First-principles data

formula & space group & case & functional & remark & result \\
\hline
Ge$_2$Si$_3$C$_2$ & R3m, No. 160 & external pressure of 3 GPa & DFT (PBEsol) & - & DOS within ~0.4 eV of E$_F$ 0.182 states/eV per atom \\
Cu$_4$ZnHgSn$_2$Se$_6$Te$_2$ & Cm, No. 8 & +1.5% uniaxial strain parallel to [010] & DFT (PBEsol) & - & E$_{strain}$ 0.934 meV/atom; longitudinal stress in uniaxial tension (+) or compression (−) 0.819 GPa \\
Ba2PdSe & R-3m & - & DFT (PBEsol) & - & polycrystalline shear modulus in the Voigt-Reuss-Hill approximation 18.14 GPa; VRH-averaged elastic modulus E 46.56 GPa; elastic constant C$_{11}$ 58.11 GPa; elastic constant C$_{12}$ 20.55 GPa; elastic constant C$_{13}$ 27.55 GPa \\
In$_3$GaAs$_2$Sb$_2$ & Amm2, No. 38 & (010)-plane biaxial strain: +2% & DFT (PBEsol) & - & E$_{strain}$ 6.765 meV/atom; average in-plane stress (tensile positive) 1.789 GPa \\
C26H10F2N4S2 & P-1 & at 2 GPa & rVV10 & doubtful & hole eff. mass (directional harmonic avg.) 1.436 mₑ \\
MgCd$_2$Te$_3$ & Cc, No. 9 & - & DFT (PBEsol) & - & hole eff. mass (directional harmonic avg.) 0.240 mₑ \\
BaOsGeO$_6$ & P312, No. 149 & - & r2SCAN meta-GGA & - & cell length a 5.178 Å; cell length c 5.615 Å; crystal density 6.319 g/cm³; mean NN distance 1.998 Å \\
HfRhP & Pnma, No. 62 & (001)-plane biaxial strain: -1.5% & PBEsol+DMFT & - & maximum long-time d-shell magnetic moment in the paramagnetic phase 0.023 μ_B; largest instantaneous d-shell magnetic moment 1.189 μ_B; mass enhancement m*/m 1.042 \\